{"formula": "monoclinic-phase ZrO2(001) hydroxylated to 7.5 bridging OH per nm²", "case": "etch step *Zr + *OH + HF(g) + H2O(g) → *Zr-F + H2O(g) + H2O(g) (HF turning OH into H2O, with H2O as the proton's relay), 1.07 nm² surface cell", "xc": "r2SCAN+rVV10", "remark": "not checked against measurements; the barrier may be largely the molecule's release from another site", "activation barrier relative to the adsorbed reactants [eV]": 0.51, "transition state energy ETS referenced to the free reactants [eV]": -1.20, "activation energy of the reverse reaction starting from the adsorbed products [eV]": 0.19}
{"formula": "polar o-HfO2 with 6.25% of the cations replaced by Sc and 1.56% of the O sites left vacant as compensation", "case": "uniform switching with polar-spacer interchange, (111) film, ε_biax = +1%, one quasirandom Hf30Sc2O63 cell", "xc": "r2SCAN+rVV10", "remark": "another path to the same state is lower", "V‡ per cation site [Å^3]": 34.85, "calculated bandgap energy (at the transition state) [eV]": 4.22}
{"formula": "monoclinic P21/c HfO2 co-doped with Y (6.25%) and P (6.25%) on the cation sublattice", "case": "zero pressure, one Hf28Y2P2O64 SQS", "xc": "LDA", "remark": "not checked against measurements", "orientationally averaged ε∞": 4.78}
{"formula": "β-Ga2O3 (C2/m) with Mn on 4.17% of the Ga sites (1.6×10²¹ cm⁻³)", "case": "periodic array of neutral dopants, site beside 6 O, at the undoped r2SCAN lattice, site symmetry m, no spin-orbit coupling", "xc": "TASK on r2SCAN geometries", "remark": "not checked against measurements; another form is close in energy, and other methods may prefer it; one dopant per cell can't show mixed charge states", "number of free carriers each dopant contributes to the host bands": 0.00}
{"formula": "a-Ga-Zn-O (cation ratio Ga:Zn = 1:5)", "case": "O atom (bonded to 1 Ga and 3 Zn; 3.28 Å from the defect) at interstitial H (charge -1; as a hydroxyl; nearest metals Zn at 2.4 Å, Zn at 2.5 Å, Zn at 2.6 Å, Zn at 2.6 Å and Zn at 2.8 Å)", "xc": "HSE06 on r2SCAN geometries", "remark": "such values missed their lab check; a learned potential made the glass; it may ionize in a larger cell; metals trap two of the electrons, and in HSE06 such forms are almost never as stable as charge +1; includes a lasting rearrangement of the glass", "¹⁷O quadrupolar coupling constant C_Q [MHz]": -2.98}
{"formula": "zircon-type HfO4Si", "case": "Ni_Hf, charge 0, spin 1, about C1 symmetry, nucleus: O with 1 Si at 1.61 Å, 1 Ni at 2.05 Å and 1 Hf at 2.21 Å, 2.05 Å from the atom with the most spin", "xc": "HSE06", "isotropic ¹⁷O HFCC [MHz]": -24.3, "anisotropic part b of the ¹⁷O hyperfine interaction (A∥ = a_iso + 2b) [MHz]": -3.57, "¹⁷O CQ [MHz]": 3.31, "asymmetry parameter η": 0.67, "local spin population from Voronoi analysis [electrons]": 0.032, "s-projected spin magnetization within the atom's PAW sphere [electrons]": 0.006}
{"formula": "bare HfO2(-111) in the monoclinic phase", "case": "reaction Hf(NMe2)4 → Hf(NMe2)3* + NMe2* (dissociative adsorption), 1.31 nm² surface cell", "xc": "rev-vdW-DF2//r2SCAN+rVV10", "remark": "r2SCAN+rVV10 missed its lab check on barriers; a higher saddle may lie on the way; other bonds change too; the saddle covers only a later part of the step; the saddle covers only part of the step", "backward reaction barrier [eV]": 0.34}
{"formula": "pristine Co(0001)", "case": "ordered monolayer of the carboxylic acid C19H38O2 (R-COOH → RCOO* + ½ H2, R = octadecyl), 3.81 molecules per square nanometre, with 1 in the computational cell", "xc": "optB88-vdW on rev-vdW-DF2 geometries", "remark": "not checked against measurements; uncertain by about 0.2 μB", "change in spin moment of the ferromagnetic slab upon adsorption [μB per molecule]": -0.1}
{"formula": "alpha-Al2O3", "sg": "#167", "case": "(Si_Al + Si_Al) complex, charge +1, spin 1/2, about C1 symmetry, nucleus: O with 1 Si at 1.73 Å and 3 Al at 1.89 to 2.07 Å, 1.73 Å from the atom with the most spin", "xc": "DD-PBE0 on HSE06 geometries", "remark": "this charge is never the stable one", "isotropic ¹⁷O HFCC [MHz]": -91.4, "anisotropic part b of the ¹⁷O hyperfine interaction (A∥ = a_iso + 2b) [MHz]": -8.16, "local spin population from Voronoi analysis [electrons]": 0.053}
{"formula": "single Nb adatom at a square-microfacet (A-type) step on the Os(0001) surface", "xc": "RPBE", "remark": "the same calculation in r2SCAN+rVV10 missed its lab check on metal adatoms", "step-foot adsorption energy, E_ads = E(slab+atom) − E(slab) − E(atom) [eV]": -7.613}
{"formula": "AlN", "case": "(Mg_Al + V_Al) complex, charge -1, spin 3/2, about Cs symmetry, nucleus: Al with 4 N at 1.83 to 1.90 Å, 1.83 Å from the atom with the most spin, mean of 2 alike", "xc": "DD-PBE0 on HSE06 geometries", "²⁷Al quadrupolar coupling constant [MHz]": -4.36, "local spin population from Voronoi analysis [electrons]": 0.004}
{"formula": "a-Ga-Zn-O (cation ratio Ga:Zn = 1:1)", "case": "Zn atom (with a share of the trapped electrons; neighbours O at 1.95, 1.98 and 2.03 Å; nearest metal Zn at 2.48 Å; 2.08 Å from the defect) at an O vacancy (charge 0; the missing O was bonded to 1 Ga and 3 Zn; nearest metals Zn at 1.4 Å, Zn at 1.8 Å, Zn at 2.1 Å, Ga at 2.2 Å and Ga at 3.5 Å)", "xc": "LAK on r2SCAN geometries", "remark": "such values missed their lab check; a learned potential made the glass", "⁶⁷Zn quadrupolar coupling constant C_Q [MHz]": 23.3, "electric field gradient asymmetry parameter": 0.60}
{"formula": "near-interfacial V_O defect containing 2 added H atoms, a-HfO2 on a-Al2O3", "case": "a-Al2O3 side of interface 1, d = 0.1 Å", "xc": "HISS", "remark": "one site in one model; a metastable level in HSE06; the passivant doesn't stay bonded at the defect; includes a wider rearrangement of the stack; the same calculation in HSE06 missed its lab check", "(+4/+3) charge transition level above the VBM of amorphous HfO2 [eV]": 5.46, "(+3/+2) charge transition level above the VBM of amorphous HfO2 [eV]": 2.06}
{"formula": "AlN2Ti", "sg": "#141", "case": "vanadium substitutional on Al, alloy with ordered site occupancies", "xc": "r2SCAN", "QTAIM atomic charge q(V) [e]": 1.51, "V site moment, m(V) [μ_B]": 1.20, "relaxation volume [Å^3]": 0.9, "nearest V–N separation [Å]": 2.07}
{"formula": "rutile O2Ti", "sg": "#136", "case": "Tc_Ti, charge +1, spin 1, about C2 symmetry, nucleus: O with 2 Ti at 1.95 to 1.96 Å and 1 Tc at 1.99 Å, 1.99 Å from the atom with the most spin, mean of 2 alike", "xc": "HSE06", "¹⁷O principal hyperfine coupling constant (smallest in magnitude) [MHz]": -3.03, "intermediate-magnitude principal value of the ¹⁷O hyperfine tensor [MHz]": 6.21, "oxygen-17 hyperfine interaction tensor eigenvalue farthest from zero [MHz]": -7.29, "core-polarisation term of the isotropic ¹⁷O HFCC [MHz]": 4.81}
{"formula": "TaN(100) (cubic, clean, distorted)", "case": "surface Ta atom (bonded to 5 N, and to 2 C of the adsorbate; 0.6 Å below the adsorbate-free surface's top heavy atom) beside intact adsorbed MgCp2, 0.65 nm⁻² coverage", "xc": "r2SCAN ΔSCF on r2SCAN+rVV10 geometries", "remark": "its lab check passed, but had no case like this; the thin slab distorts; the surface is metastable, as it has a lower form; partly dissociated, with a bond stretched by over 18%; the slab is probably too thin, so it may be 0.4 eV off; its calibration, in a metal, may not carry over", "Ta 4f7/2 core-level binding energy relative to EF (calibrated against one experimental peak) [eV]": 23.94}
{"formula": "bare Ir(111) surface", "case": "band of the rock of CH3 bonded to C (mixed with the twist of CH2 bonded to C and Ir; twist of CH2 bonded to C and Zn; the highest in wavenumber of 3 such; 2 modes per cell) at the reacting site after the step ZnEt2 → ZnEt* + Et*, cell area 1.0 nm²", "xc": "rev-vdW-DF2", "remark": "such values missed their lab check in r2SCAN+rVV10; the product may have lower forms", "harmonic band position averaged over modes with intensities as weights [cm-1]": 1195}
{"formula": "Ru2Al3", "sg": "I4/mmm", "case": "Zn migration by the vacancy mechanism, on Al's site, paired with a vacancy of Al", "xc": "r2SCAN", "QB(Zn, TS) from Bader charge analysis [e]": -0.14, "local magnetic moment on Zn in the transition state [μ_B]": 0, "transition-state relaxation volume [Å^3]": -6.6, "nearest zinc-aluminum distance at the transition state [Å]": 2.52, "nearest zinc-ruthenium distance at the transition state [Å]": 2.54}
{"formula": "quartz (O2Si)", "sg": "#154", "case": "(Zr_Si + K_i) complex, charge 0, spin 1/2, about C1 symmetry, nucleus: O with 1 Si at 1.58 Å, 1 Zr at 2.02 Å and 1 K at 2.58 Å, 2.02 Å from the atom with the most spin", "xc": "r2SCAN on HSE06 geometries", "remark": "this charge is never the stable one", "¹⁷O CQ [MHz]": -2.96, "local spin population from Voronoi analysis [electrons]": 0.044}
{"formula": "the reaction Rh(acac)(cod)* → Rh(cod)* + acac* on Rh(211) precovered with 1.1 acac per nm²", "case": "1.78 nm² cell, acac: acetylacetonate, cod: 1,5-cyclooctadiene", "xc": "RPBE//rev-vdW-DF2", "remark": "the barrier may be far too high, as the path may not begin at the reactant's lowest pose", "saddle-point energy with respect to the gaseous reactant [eV]": 1.74}
{"formula": "cation-deficient wurtzite Al0.75Sc0.25N with 2.08% of cation sites vacant to compensate Zr on 6.25% of cation sites", "case": "biaxially strained (-1%) (0001) film, single Al32Sc12Zr3N48 SQS, coherent polarization reversal through the layered hexagonal phase", "xc": "HSE06 on r2SCAN+rVV10 geometries", "remark": "not checked against measurements", "ferroelectric switching energy barrier [meV per formula unit]": 255.2}
{"formula": "gaseous CoMe(CO)4", "case": "name: tetracarbonyl(methyl)cobalt", "xc": "binary-encounter-Bethe (BEB) theory on G0W0 levels//ωB97X-D3(BJ)", "remark": "not checked against measurements", "electron-impact total ionization cross section (TICS) at 10 eV [Å²]": 0.228, "electron-impact total ionization cross section (TICS) at 12 eV [Å²]": 0.800, "electron-impact total ionization cross section (TICS) at 15 eV [Å²]": 1.76, "electron-impact total ionization cross section (TICS) at 20 eV [Å²]": 4.85, "electron-impact total ionization cross section (TICS) at 30 eV [Å²]": 10.6, "electron-impact total ionization cross section (TICS) at 50 eV [Å²]": 16.2}
{"formula": "gas-phase silylation reaction Nb(CH3)3Cl2 + Si2H6 → Nb(SiH3)(CH3)2Cl2 + SiH3CH3", "xc": "transition-state theory with Eckart tunneling on r2SCAN-D4//ωB97X-D3(BJ)", "remark": "not checked against measurements", "log10(k∞/cm³ molecule⁻¹ s⁻¹) at 100 °C": -35.2, "log10(k∞/cm³ molecule⁻¹ s⁻¹) at 200 °C": -31.2, "log10(k∞/cm³ molecule⁻¹ s⁻¹) at 300 °C": -28.6, "log10(k∞/cm³ molecule⁻¹ s⁻¹) at 400 °C": -26.7}
{"formula": "Hf(NH3)Br4*-to-Hf(HBr)(NH2)Br3* step over the Hf/N-terminated HfN(100) facet", "xc": "r2SCAN+rVV10//rev-vdW-DF2", "remark": "this method puts whole depositions too far uphill", "energy change of the surface reaction, each species adsorbed on its own [eV]": 1.63}